formula, symmetry, theory, result, measured
hexagonal close-packed Ti(20-23), -, r2SCAN, surface energy per unit area 2.15 J/m2, Ti (P63/mmc): mean surface energy 1.7 J/m²
Pt4Cu, I4/m, r2SCAN, bulk modulus B_0 250 GPa, -